Formula, Space group, Case, Functional, Remark, Result, lab value
tetragonal AlC2P, I-42d, -, r2SCAN, -, shear modulus 172 GPa; Young's modulus 406 GPa, -
rhombohedral Bi2Sb2Te3, R-3m, -, r2SCAN+rVV10, -, formation energy per atom -0.10 eV/atom, -
Gd2Mn2Ni5Cu3, P2/m, -, r2SCAN, -, volume 14.5 Å3/atom, -
monoclinic MgAl3SiN5, P2_1, -, r2SCAN+rVV10, -, density ρ 3.24 g/cc; energy relative to competing phases 12 meV per atom; cohesive energy per atom 5.75 eV/atom, -
Ni9O14, R3, -, Boltzmann equation in r2SCAN+U, -, mean relative phonon linewidth at 300 K (r2SCAN+U) 0.8 %, -
tetragonal ThNi2Si2, I4/mmm, -, r2SCAN, -, density ρ 8.54 g/cc; energy relative to competing phases 14 meV per atom; cohesive energy per atom 5.77 eV/atom; density of states at the Fermi level 0.50 per eV per atom, "density 8.49 g/cm³ (ThCr2Si2 type, X-ray density, X-ray diffraction)"
Pd2AgHg, I4/mmm, spin-orbit: if heavy, "the Boltzmann equation for a metal (r2SCAN, scaled by Ziman's formula, with PBEsol's spin-orbit correction)", -, "r2SCAN Ziman electron-phonon resistivity at 77 K, SOC-corrected where applicable 0.49 uOhm cm", -
RbNbS2, P63/mmc, -, r2SCAN+rVV10, -, density ρ 4.81 g/cc; energy relative to competing phases 32 meV per atom; cohesive energy per atom 4.81 eV/atom, -
trigonal ScHf2N3, P-3m1, -, r2SCAN, -, intrinsic resistivity at 300 K 14.4 uOhm cm, -
monoclinic Sr4LaPt2, C2/c, (111) facet, r2SCAN, -, electron work function 2.54 eV, -
monoclinic LaYSb2Se6, P2_1/c, (230) facet, r2SCAN, perhaps lowered by a distortion, surface energy per unit area 0.39 J/m², -
antifluorite dimagnesium germanide, Fm-3m, (331) facet, r2SCAN, -, surface energy per unit area 0.83 J/m², -
tetragonal LaOsGe3, I4mm, (213) facet, r2SCAN+rVV10, -, surface energy per unit area 1.55 J/m², -
orthorhombic Ti5ZnB4N, Pmmm, -, isotropic Eliashberg theory in r2SCAN, -, "superconducting critical temperature Tc (isotropic Migdal–Eliashberg, r2SCAN) 0.0 K", -
rhombohedral Zr3W3Sb4Te10, R3m, (11-20) facet, r2SCAN+rVV10, -, ionization potential (IP) 4.61 eV, -
monoclinic Al2SnO5, Cm, -, HSE06, -, computed direct gap Eg^dir 5.08 eV; bandgap calculated with spin–orbit coupling (SOC) 4.83 eV, -